NaAgCdS₂ in P2/m
functional: r2SCAN+rVV10
formation energy: -0.75 eV/atom

AuGaO₂ in R3̄m
functional: r2SCAN meta-GGA
formation energy: -1.33 eV/atom

Zn₂PBr in I4̄2d
functional: r2SCAN meta-GGA
formation energy: -0.57 eV/atom

Na₃ScCl₆ in P2₁/c
functional: r2SCAN+rVV10
formation energy: -2.30 eV/atom